GGA-PBEsol run on Au2InSn (Pm), Pm order with 100% unlike pairs (remark: doubtful) finished: relative energy E_rel (reference: R3m ordering) = 12.10 meV atom⁻¹
MS1 run on triclinic Rb4BeAsP (P1, No. 1) (remark: doubtful: it includes the strain energy of another functional's geometry) finished: relative energy E_rel (reference: R3m ordering) = 0.290 meV atom⁻¹
HSE06 hybrid DFT run on orthorhombic CdZn3Se3Te (Imm2, No. 44) finished: relative energy E_rel (reference: R3m ordering) = 2.377 meV atom⁻¹
GGA-PBEsol run on monoclinic Rb3NbSe3Te (Cc, No. 9) finished: relative energy E_rel (reference: R3m ordering) = 1.870 meV atom⁻¹, harmonic average of the effective mass of holes over crystal directions = 1.700 m0
DFT-LDA run on monoclinic PbGe3Te4 (Cm, No. 8) (remark: doubtful: it includes the strain energy of another functional's geometry) finished: relative energy E_rel (reference: R3m ordering) = -25.75 meV atom⁻¹
HSE06 hybrid DFT run on Mg2CdZnS4 (P1) finished: relative energy E_rel (reference: R3m ordering) = -9.584 meV atom⁻¹
GGA-PBEsol run on monoclinic RaSrSTe (P21/m, No. 11), Pm-ordered, unlike-pair fraction 50% finished: relative energy E_rel (reference: R3m ordering) = -2.844 meV atom⁻¹
RPA@r2SCAN run on monoclinic SrLaAsSe (P21/m, No. 11) finished: relative energy E_rel (reference: R3m ordering) = 1.929 meV atom⁻¹